Calculated properties

| Crystal | Space group | Theory | Remark | Alloy formation enthalpy from the P4/mmm parent compounds CdSnHg2Te4 and CdSnHg2S4 [meV atom⁻¹] |
|---|---|---|---|---|
| Cd2Sn2Hg4Te7S | No. 139 | PBE | doubtful: the cell and its end members may not have kept one structure | 19.22 |